Computed values

1. amorphous HfO2 with a surface OH concentration of 6.7 per nm², reaction O-H* + Ta(NtBu)(NEt2)3 → O-Ta(NtBu)(NEt2)2* + HNEt2 (first ligand exchange), cell cross-section 1.19 nm² parallel to the surface: r2SCAN+rVV10 (remark: crowded by its periodic images; one patch of a glass that a learned potential made) R(H-N) in the transition-state geometry, new bond 1.35 angstrom, R(Ta-O) in the transition-state geometry, new bond 2.17 angstrom, TS bond length of the O–H bond that is cleaved 1.15 angstrom, TS bond length of the Ta–N bond that is cleaved 2.18 angstrom, minimum possible magnitude of the imaginary frequency at the saddle point 485 cm^-1